Ga4P3As (space group #38), neutral antisite Ga on the P sublattice (site 1 of 2), cell size N_atoms = 32 by r²SCAN+D3(BJ) (remark: doubtful: the moment doesn't fit the electron count, so bands are partly filled on this k-mesh) => M_tot per cell 0.796 μ_B, largest local spin magnetic moment μ_spin 0.097 μ_B